DFT results

We ran r2SCAN on the Al_Ga⁰ defect (site 1 of 3) in Al4 As5 Ga3 P2 in R3m (56-atom cell) and found that its mean radial shift ⟨Δr⟩ of the defect's first neighbours (negative if inward) is -0.001 Å and its maximum host-atom displacement Δr_max is 0.004 Å.
We ran r2SCAN+D3(BJ) on the V_Sn⁰ defect (site 1 of 3) in Hf1 S8 Sn3 in Pm (24-atom cell) and found that its mean radial shift ⟨Δr⟩ of the defect's first neighbours (negative if inward) is -0.275 Å and its maximum host-atom displacement Δr_max is 1.303 Å.
We ran r2SCAN+D3(BJ) on a neutral Ga vacancy (site 6 of 8) in Ga8TeSe6S in P3m1 (48-atom cell) and found that its mean radial shift ⟨Δr⟩ of the defect's first neighbours (negative if inward) is -0.640 Å and its maximum host-atom displacement Δr_max is 2.293 Å.
We ran r2SCAN+rVV10 on the V_Ge⁰ defect (site 3 of 6) in Ge6 Se7 Sn2 Te1 in Pm (32-atom cell) (remark: doubtful: the cells may differ in a second way, such as a distortion that only some of them made, so their differences needn't come from the stated change) and found that its mean radial shift ⟨Δr⟩ of the defect's first neighbours (negative if inward) is 0.565 Å and its maximum host-atom displacement Δr_max is 1.750 Å.